Computed values

We ran r²SCAN, against HSE06's band edges on interstitial H in scandium indium oxide (ScInO₃) (#161) and found that its donor ionization energy is 0.41 eV, its acceptor ionisation energy (EA − EV) is 4.03 eV, its energy separation between the deepest defect level and the nearest band edge is 0.41 eV and its E_f(H_i⁺) at the VBM referenced to H₂(g) is -1.88 eV.
When interstitial H in In6Al6SbAs11 (P2221) is calculated with r²SCAN+rVV10, against HSE06's band edges, the donor ionization energy is 0.68 eV, the acceptor ionisation energy (EA − EV) is 0.65 eV, the energy separation between the deepest defect level and the nearest band edge is 0.65 eV and the E_f(H_i⁺, EF = E_VBM) is 1.21 eV.
When interstitial F in AlGeAsO₆ (#102) is calculated with r²SCAN, against HSE06's band edges, the donor ionization energy is 1.81 eV, the acceptor ionisation energy (EA − EV) is 2.11 eV and the energy separation between the deepest defect level and the nearest band edge is 1.81 eV.
We ran r²SCAN+rVV10, against HSE06's band edges on interstitial H in mercury zinc telluride (HgZn₃Te₄) (#121) and found that its donor ionization energy is 0.65 eV, its acceptor ionisation energy (EA − EV) is 0.98 eV, its energy separation between the deepest defect level and the nearest band edge is 0.65 eV and its E_f(H_i⁺, EF = E_VBM) is 1.12 eV.
We ran r²SCAN+rVV10, against HSE06's band edges on interstitial H in GaB₃As₄ (#121) and found that its donor ionization energy is 0.90 eV, its acceptor ionisation energy (EA − EV) is 0.56 eV, its energy separation between the deepest defect level and the nearest band edge is 0.56 eV and its E_f(H_i⁺, EF = E_VBM) is 2.09 eV.
We ran r²SCAN+rVV10, against HSE06's band edges on interstitial H in CuHgBe₂GaTe₅ (#20) and found that its donor ionization energy is 1.05 eV, its acceptor ionisation energy (EA − EV) is 0.39 eV, its energy separation between the deepest defect level and the nearest band edge is 0.39 eV and its E_f(H_i⁺, EF = E_VBM) is 1.37 eV.
When a substitutional Sb impurity at the S site in zinc indium gallium sulfide (Zn₅In₄Ga₄S₁₇) (#82) is calculated with r²SCAN+rVV10, against HSE06's band edges, the donor ionization energy is 1.41 eV, the antimony acceptor depth relative to the valence band edge is 1.90 eV and the energy separation between the deepest defect level and the nearest band edge is 1.20 eV.
We ran r²SCAN, against HSE06's band edges on interstitial H in copper gallium aluminum telluride (Cu₂GaAlTe₄) (#82) and found that its donor ionization energy is 0.93 eV, its acceptor ionisation energy (EA − EV) is 0.63 eV, its energy separation between the deepest defect level and the nearest band edge is 0.63 eV and its E_f(H_i⁺, EF = E_VBM) is 1.36 eV.
When interstitial H in mercury beryllium telluride (HgBe₃Te₄) (#31) is calculated with r²SCAN+rVV10, against HSE06's band edges, the donor ionization energy is 1.12 eV, the acceptor ionisation energy (EA − EV) is 0.74 eV, the energy separation between the deepest defect level and the nearest band edge is 0.74 eV and the E_f(H_i⁺, EF = E_VBM) is 1.41 eV.
When a substitutional Sn impurity at the Sb site in GaSb₃O₆ (#2) is calculated with r²SCAN, against HSE06's band edges, the donor ionization energy is 2.45 eV, the acceptor ionisation energy (EA − EV) is 1.43 eV and the energy separation between the deepest defect level and the nearest band edge is 1.43 eV.
When interstitial H in B₉C₂N₉ (#160) is calculated with r²SCAN, against HSE06's band edges, the donor ionization energy is 1.63 eV, the acceptor ionisation energy (EA − EV) is 3.43 eV, the energy separation between the deepest defect level and the nearest band edge is 1.63 eV and the E_f(H_i⁺, EF = E_VBM) is 1.27 eV.
We ran r²SCAN, against HSE06's band edges on a substitutional Ca impurity at the La site in lanthanum vanadium oxide (La₃VO₇) (#62) and found that its donor ionization energy is 2.57 eV, its acceptor ionisation energy (EA − EV) is 1.04 eV and its energy separation between the deepest defect level and the nearest band edge is 1.04 eV.
When interstitial H in Ba2AcZr3AsO8 (P4/nmm) is calculated with r²SCAN, against HSE06's band edges, the donor ionization energy is 0.77 eV, the acceptor ionisation energy (EA − EV) is 1.13 eV, the energy separation between the deepest defect level and the nearest band edge is 0.77 eV and the E_f(H_i⁺, EF = E_VBM) is 0.41 eV.
We ran r²SCAN, against HSE06's band edges on P on S's site in CdGa4S7 (C2) and found that its donor ionization energy is 2.42 eV, its acceptor ionisation energy (EA − EV) is 1.34 eV, its energy separation between the deepest defect level and the nearest band edge is 1.34 eV, its E_peak of the acceptor emission is 1.18 eV and its classical capture barrier is 0.57 eV.
When Sb on U's site in UO3 (Pm-3m) is calculated with r²SCAN, against HSE06's band edges, the donor ionization energy is 2.57 eV, the acceptor ionisation energy (EA − EV) is 0.68 eV and the energy separation between the deepest defect level and the nearest band edge is 0.68 eV.
When interstitial H in gallium aluminum antimonide (Ga₆Al₇Sb₁₃) (#146) is calculated with r²SCAN+rVV10, against HSE06's band edges, the donor ionization energy is 1.01 eV, the acceptor ionisation energy (EA − EV) is 0.44 eV, the energy separation between the deepest defect level and the nearest band edge is 0.44 eV and the E_f(H_i⁺, EF = E_VBM) is 1.47 eV.
We ran r²SCAN, against HSE06's band edges on a substitutional Cr impurity at the Sc site in scandium molybdenum oxide (Sc₂MoO₆) (#136) and found that its donor ionization energy is 1.60 eV, its energy separation between the deepest defect level and the nearest band edge is 1.48 eV and its acceptor ionisation energy (EA − EV) is 2.65 eV.
We ran r²SCAN, against HSE06's band edges on interstitial H in Sm6Ge2RuS14 (P21) (remark: 4f levels left out) and found that its donor ionization energy is 1.07 eV, its energy separation between the deepest defect level and the nearest band edge is 1.07 eV, its acceptor ionisation energy (EA − EV) is 1.16 eV and its E_f(H_i⁺, EF = E_VBM) is 0.41 eV.
When interstitial H in Li6Nb2O7 (P-1) is calculated with r²SCAN, against HSE06's band edges, the donor ionization energy is 0.67 eV, the energy separation between the deepest defect level and the nearest band edge is 0.62 eV and the acceptor ionisation energy (EA − EV) is 0.62 eV.
When interstitial H in Cu2Ga2TeS3 (C2) is calculated with r²SCAN, against HSE06's band edges, the donor ionization energy is 0.78 eV, the energy separation between the deepest defect level and the nearest band edge is 0.78 eV, the acceptor ionisation energy (EA − EV) is 0.99 eV and the E_f(H_i⁺, EF = E_VBM) is 0.91 eV.
We ran r²SCAN, against HSE06's band edges on a substitutional Cu impurity at the Al site in ZnGaAlGeN₄ (#4) and found that its donor ionization energy is 2.90 eV, its acceptor ionisation energy (EA − EV) is 1.39 eV and its depth of the deepest Cu level is 1.39 eV.
When interstitial H in YCu₂ScTeSe₃ (#186) is calculated with r²SCAN, against HSE06's band edges, the donor ionization energy is 1.10 eV, the energy separation between the deepest defect level and the nearest band edge is 0.17 eV, the acceptor ionisation energy (EA − EV) is 0.17 eV and the E_f(H_i⁺, EF = E_VBM) is 1.71 eV.
When interstitial H in Mg₁₅TeSe₂S₁₂ (#44) is calculated with r²SCAN, against HSE06's band edges, the donor ionization energy is 0.69 eV, the acceptor ionisation energy (EA − EV) is 1.22 eV, the energy separation between the deepest defect level and the nearest band edge is 0.69 eV and the E_f(H_i⁺, EF = E_VBM) is 1.26 eV.
When interstitial H in CdAl3Sb3Se (R3m) is calculated with r²SCAN, against HSE06's band edges, the donor ionization energy is 0.45 eV, the acceptor ionisation energy (EA − EV) is 0.27 eV, the energy separation between the deepest defect level and the nearest band edge is 0.27 eV and the E_f(H_i⁺, EF = E_VBM) is 1.21 eV.